Calculations on an isolated Fe adatom on Cu(110) with r2SCAN+rVV10 (remark: this method missed its lab check on metal adatoms; the adatom is metastable, as it's lower once it enters or rearranges the surface) yield an adsorption energy referenced to the isolated gas-phase atom (negative if bound) of -3.678 eV.